Calculated properties

PW91 gives the (10-10) surface of HfSi (P63/mmc) (6.4 Å film) a work function of 4.31 eV.
Stillinger-Weber (force field) predicts that Hg4S4Se3TeZn4 (P3m1) has an elastic constant C44 of 24.53 GPa, a highest zone-centre vibration of the computed cell of 406.5 cm⁻¹ and an energy of mixing from ZnHgSSe and ZnHgSTe in the P3m1 structure of 1.831 meV/atom.
MACE-MPA-0 (machine-learned potential) predicts that a neutral nitrogen interstitial in CoGeTi (P31m) (27-atom simulation cell, with respect to the elemental phases) has a formation energy of 0.67 eV.
PET-OMat-S (machine-learned potential) gives Sr2ZrMnO6 (P4/mmm) (remark: not the ground state) a volume of 13.0 Å³/atom.